rhombohedral ordered In0.25Ga0.75As0.5Sb0.5 in R3m, No. 160; DFT (PBEsol); G_H: 30.18 GPa; VRH Young's modulus: 76.37 GPa; elastic stiffness c11: 97.51 GPa; elastic stiffness c12: 32.61 GPa; elastic stiffness c13: 28.58 GPa; elastic stiffness c33: 114.2 GPa
Sn2PbC in I-42d; DFT-LDA; density of states N(E) averaged over approximately E_F ± 0.4 eV: 0.164 states/eV per atom; G_H: 42.11 GPa; VRH Young's modulus: 105.8 GPa; elastic stiffness c11: 118.4 GPa; elastic stiffness c12: 43.33 GPa; elastic stiffness c13: 57.70 GPa
monoclinic C1 N2 Nb1 Ta2 in Pm, No. 6; DFT (r2SCAN) (remark: without LO-TO splitting); top zone-centre optical mode: 734 cm^-1
tetragonal Co1 Cr6 Mn1 Sn4 in I4mm, No. 107; DFT-LDA; formation energy per atom: 0.27 eV/atom
rhombohedral ordered Cd0.4Zn0.6S0.8Se0.2 in R3m, No. 160; PET-OMAD-S (machine-learned potential); bulk modulus B: 65 GPa
monoclinic H2 K2 Te1 in C2/c, No. 15; PBEsol+SOC; elastic-constant Debye temperature T_D: 156.7 K
La2Sc3In2N7 in R3m; r2SCAN+D3(BJ)+SOC (remark: doubtful: it includes the strain energy of another functional's geometry); formation energy per atom: -1.30 eV/atom
CoCu2 in P-3m1; hybrid DFT (HSE06); density of states N(E) averaged over approximately E_F ± 0.4 eV: 0.354 states/eV per atom; degree of spin polarisation around E_F: -35.52 %; largest local spin magnetic moment μ_spin: 2.195 Bohr magnetons
CsKZrF6 in P312, -4.5% biaxial strain in the (10-10) plane; HSE06+BSE; lowest direct exciton binding energy: 3.748 eV; lowest dipole-allowed exciton energy: 6.128 eV; BSE refractive index at 589 nm: 1.509
CsKAgSb in P21/m, -2.4% biaxial strain in the (001) plane; hybrid DFT (HSE06); unit-cell parameter a: 6.440 angstrom; b-axis lattice constant: 6.336 angstrom; lattice constant c: 7.766 angstrom; calculated density: 4.378 g/cc; average nearest-neighbor distance: 3.202 angstrom; shortest Cs–X distance (X in the first shell): 3.787 angstrom
trigonal Au1 La1 Sb1 in P3m1, No. 156; hybrid DFT (HSE06) (remark: without LO-TO splitting); top zone-centre optical mode: 166 cm^-1
monoclinic Ba1 Pb1 S4 Sr2 in P2/m, No. 10; PET-OMAD-S (machine-learned potential); formation energy per atom: -1.75 eV/atom
Sr4SeS2Te in Pmmm; DFT (r2SCAN) (remark: doubtful); electron effective mass m*: 0.38 mₑ
orthorhombic In1 Mg2 in Immm, No. 71; PET-OMat-S (machine-learned potential); average volume per atom: 23.1 Å^3/atom
monoclinic ordered InSb0.6As0.4 in C2, No. 5; DFT (r2SCAN); average volume per atom: 32.4 Å^3/atom
hexagonal Cu2 Mg3 Sc3 in P-62m, No. 189; hybrid DFT (HSE06) (remark: without LO-TO splitting); top zone-centre optical mode: 283 cm^-1
monoclinic Mo1 Nb1 W4 in C2/m, No. 12; MACE-MPA-0 (machine-learned potential); bulk modulus B: 336 GPa
BaAuSi3 in I4mm; DFT (r2SCAN); c-axis resistivity–mean free path product: 65.67 10⁻¹⁶ Ω m²
hexagonal Ge1 Mo1 Ru1 in P-6m2, No. 187; PET-MAD-S 1.6 (machine-learned potential); G_H: 81.93 GPa; VRH Young's modulus: 216.2 GPa; elastic stiffness c11: 344.3 GPa; elastic stiffness c12: 205.7 GPa; elastic stiffness c13: 79.20 GPa; elastic stiffness c33: 388.9 GPa
tetragonal Al4 Bi3 Ga2 P3 in P-4m2, No. 115; hybrid DFT (HSE06); calculated band gap: 0.56 eV
hexagonal C1 Ga1 Mo2 in P-6m2, No. 187; BLYP; calculated band gap: 0.00 eV; vs lab value: C1 Ga1 Mo2 (MAX phase, P63/mmc): band gap = 0 eV (a metal, no gap)
Cs2TlCl3 in Immm; MACE-MPA-0 (machine-learned potential); average volume per atom: 40.7 Å^3/atom
rhombohedral ordered In0.2Ga0.8P0.4Sb0.6 in R3m, No. 160, at a pressure of 4 GPa; DFT-LDA; average volume per atom: 24.4 Å^3/atom
trigonal Au2 Pt1 in P-3m1, No. 164; hybrid DFT (HSE06); density of states N(E) averaged over approximately E_F ± 0.4 eV: 0.321 states/eV per atom
tetragonal ordered Sr0.5Ca0.5La2CSn in I4/mmm, No. 139; HISS; calculated band gap: 0.00 eV
orthorhombic Al4 As1 N2 Sb1 in Pmm2, No. 25; HISS; average volume per atom: 16.3 Å^3/atom
Sn2HfGeN4 in Cm, +3% uniaxial strain along [010], other dimensions held; PET-MAD-S 1.6+D3(BJ) (machine-learned potential); total energy per atom referenced to zero strain: 8.276 meV atom⁻¹; σ_uniaxial (tensile > 0): 5.699 GPa
cubic Cd1 Ga1 Ir1 Rh1 in F-43m, No. 216; DFT-LDA; formation energy per atom: -0.22 eV/atom
hexagonal Co2 Cu3 Ti3 in P-62m, No. 189; hybrid DFT (HSE06); formation energy per atom: -0.08 eV/atom
cubic Ni1 Rh1 Sc1 Zn1 in F-43m, No. 216; PET-OMat-S (machine-learned potential); bulk modulus B: 137 GPa
tetragonal ordered GaP0.25As0.5Sb0.25 in P-42m, No. 111; DFT (r2SCAN); electron effective mass m*: 0.06 mₑ
rhombohedral Bi1 Se3 Tl1 in R3m, No. 160; r2SCAN+D3(BJ); electron effective mass m*: 0.24 mₑ